When Mg4ScPS4 in Cm is calculated with a calculation of effective masses (r²SCAN on HSE06's structure, without spin-orbit coupling), the average effective mass of the heavier carrier (r2SCAN) is 0.34 m0.

When LaNaPbSe₃ in Cmcm, #63 is calculated with a calculation of effective masses (r²SCAN on HSE06's structure, without spin-orbit coupling), the average effective mass of the heavier carrier (r2SCAN) is 0.24 m0.